Calculated properties

Formula, Space group, Theory, Result
Cd3Na3O8Os, R-3m, r2SCAN, calculated whole band gap of the insulating spin 1.45 eV
PtZnGa2, Cmcm, r2SCAN, colour CIELAB (L*) 80; colour CIELAB (a*) 0.00; colour CIELAB (b*) 0.00; colour CIELAB (C*) 0.00
VFeRuSi, F-43m, r2SCAN, interband ε2 (3 eV) 26; interband ε2 (5 eV) 12
CsGaO2, Cmce, HSE06, calculated band gap 4.8 eV